Calculated properties

SrGe5(P2Se6)3 in Pc by r2SCAN+rVV10 => ΔHf -0.3 eV atom⁻¹